## Li2PdZnO4 [P2/m]
MACE-MPA-0 (machine-learned potential) results
cell volume per atom: 10 Å³/atom